When La2Mn3Cu9As7 (P-6) is calculated with r2SCAN, the field gradient Vzz (Mn) is -1.40 ×10²¹ V/m², the field gradient's asymmetry (Mn) is 0.27, the quadrupole coupling size (Mn) is 11.1 MHz and the highest NQR line (Mn) is 3.30 MHz.